| Compound | Space group | Method | Remark | Lowest q = 0 optical phonon frequency ν_opt (minus sign if imaginary) [1/cm] |
|---|---|---|---|---|
| MgNbCo2 | Fm-3m | SevenNet-0 (machine-learned potential) | - | 111.9 |
| TiNbRu₂ intermetallic | P4/mmm | PET-OMAD-S (machine-learned potential) | - | 73.39 |
| BaCaCu2Si2 | P-3m1 | AM05 | - | 84.57 |
| B₂NP | Pmc2₁ | DFT-PBEsol | - | 241.9 |
| YScAg4 | P4/mmm | PET-OMAD-S (machine-learned potential) | - | 83.29 |
| yttrium bismuth selenide YBiSe | P4/nmm | DFT-PBEsol | - | 35.23 |
| ordered In₀.₈Ga₀.₂P | I-4m2 | DFT-PBEsol | - | 53.39 |
| B₃N₂P | I-4m2 | DFT-PBEsol | - | 348.5 |
| LaScZn2 | P4/mmm | PET-OMAD-S (machine-learned potential) | - | 86.83 |
| ordered In₀.₈Ga₀.₂P₀.₂As₀.₈ | Cm | MACE-MPA-0 (machine-learned potential) | - | 51.83 |
| Fe7Co | Fmmm | DFT (r2SCAN) | doubtful: it relaxed to a cell whose proportions differ from the given one's by over 8% | -75.16 |
| lanthanum iridium germanide LaIr₄Ge₆ | I-42m | DFT-PBEsol | - | 76.74 |